DFT results

Al<sub>3</sub>Li<sub>2</sub>Cs<sub>2</sub>Cl<sub>13</sub> (P1) by r2SCAN+rVV10 → density 2.59 g/cm^3, cohesive energy (E<sub>coh</sub>) 3.71 eV/atom
In<sub>4</sub>NaBr<sub>5</sub> (Immm) by HSE06 with spin-orbit coupling → bandgap calculated using HSE06 with SOC 1.04 eV, VBM spin splitting (HSE06) 0.000 meV, Rashba parameter at the valence band maximum (HSE06) 0.00 eV Å, CB-edge spin splitting Δ<sub>c</sub> from HSE06 0.000 meV, HSE06 Rashba coefficient α<sub>R</sub> at the CBM 0.00 eV Å, HSE06 VBM valley splitting 0.000 meV
ZrS2I2 (C2/m) by rev-vdW-DF2 → net magnetization 0.00 μB/atom
Rh<sub>3</sub>W (P6<sub>3</sub>/mmc) by r²SCAN → shear modulus μ 148 GPa, modulus of elasticity 383 GPa
Ni<sub>2</sub>Cs<sub>3</sub>I<sub>7</sub> (Cm) by r2SCAN+rVV10 → largest atomic magnetic moment 1.44 μ_B, saturation magnetic polarisation J<sub>s</sub> 0.00 T, energy gain of the FM state over the most stable alternative spin configuration -14 meV per magnetic atom
La2MoO6 (I-42m) by r²SCAN → net magnetization 0.00 μB/atom
CsZnCl3 (Pnma) by r2SCAN+rVV10 → calculated smallest direct band-gap energy E<sub>g</sub>,dir 5.01 eV
Ni<sub>2</sub>NaGeO<sub>6</sub> (P1) by r2SCAN+rVV10 (remark: the magnetic order is undecided) → net magnetization 0.00 μB/atom